Simulation summary

the aqueous conversion of [TeO(C6H4O2)(OH)3]⁻ (octahedral, singlet, ligand bound by 2 phenolic O) to [TeO(C6H5O2)(OH)4]⁻ (octahedral, singlet, ligand bound by 1 phenolic O, protonated at phenolic O), balanced by liquid water; ligand, in any protonation state: catecholate by ωB97M-V/SMD//B3LYP-D4 with no outer waters (remark: not checked against measurements) → standard Gibbs free energy change at 25 °C 26.6 kJ/mol
the gas-phase reaction Ir(hfac)(cod) + NH3 → Ir(NH2)(cod) + Hhfac, cod: 1,5-cyclooctadiene, hfac: hexafluoroacetylacetonato by PBE0-D3(BJ) (remark: not checked against measurements; a species has a lower, rearranged form) → enthalpy change of the reaction at 298 K 188.5 kJ/mol, entropy of reaction, ΔS<sub>rxn</sub> (T = 298 K, P = 1 bar) 63 J/(mol K)
antipolar o-ZrO<sub>2</sub> (Pbca) with 9.38% Sr cation substitution compensated by 4.69% vacancies on the O sublattice, stress-free, one quasi-random Zr29Sr3O61 cell by DFT (r2SCAN) (remark: not checked against measurements) → calculated E<sub>g</sub> (counting any defect levels) 4.22 eV
InGaZnO<sub>4</sub>:Ta (R3m, 25% substitution on the Ga site, [Ta] = 3.1×10²¹ cm⁻³), crystal with Ga and Zn in separate layers, periodic array of neutral dopants, at the undoped r2SCAN lattice, no spin-orbit coupling by HSE06 on r2SCAN geometries (remark: not checked against measurements; dopant states pin the Fermi level, so the carrier count is an estimate) → E<sub>F</sub> − E<sub>C</sub> (rigid-band approximation, undoped host at the same electron concentration) 2.393 eV, rigid-band DOS at E<sub>F</sub> of the host at the same n-type carrier concentration 4.1e+21 per eV per cm³
hydroxylated α-Al<sub>2</sub>O<sub>3</sub>(0001) slab bearing 15.3 bridging OH per square nanometer of surface, band of the Al-O stretch of OH bonded to two Al (one mode per cell) at the reacting site after the step O-H* + MoF6 → O-MoF5* + HF, 1.4 nm² cell by r2SCAN+rVV10 (remark: the product may have lower forms) → average interatomic distance in the bonds that stretch 1.800 angstrom, longitudinal Cartesian force constant between the bonded atoms 12.0 eV/Å²
ZnSe in F-43m, Sb on Se's site at the intrinsic stacking fault on (111), charge -1 by HSE06 on r2SCAN geometries (remark: not checked against measurements) → dopant segregation energy at the site closest to the fault plane, taken from the side of the polar fault with the lower dopant energy, negative values meaning segregation is favored 0.012 eV, minimum segregation energy over sites near the planar fault, for the side of the polar fault on which the defect has the lower energy, negative if bound to the fault 0.002 eV
bare TiN(100), reaction [C6H18NSi2]* + MoO2Cl2 → Cl* + [C6H18NSi2]MoO2Cl* at a full inhibitor layer of hexamethyldisilazane (bound by SiMe3(NHSiMe3) → Si2C6H18N* + ½ H2; 1.7 per nm²), 1.78 nm² cell, gas at 10 Pa by transition-state theory on r2SCAN+rVV10 (remark: not checked against measurements; a lower path may exist; from a constrained structure, not a true saddle; in the adsorbed product the ligand only bridges to the surface; its electronic state is in doubt; the top may be a constrained point on the way into the layer; with estimated vibrations) → log10(r<sub>net</sub> / s⁻¹) per site at 250 °C, competing reactions neglected -17.3, log10(r<sub>net</sub> / s⁻¹) per site at 400 °C, competing reactions neglected -10.5, log10(r<sub>net</sub> / s⁻¹) per site at 550 °C, competing reactions neglected -6.1
gas-phase dissociative electron attachment e⁻ + InBr3(NHMe2) → InBr3⁻ + HNMe2 by r2SCAN-D4//ωB97X-D3(BJ) (remark: not checked against measurements) → thermochemical onset at 0 K -1.12 eV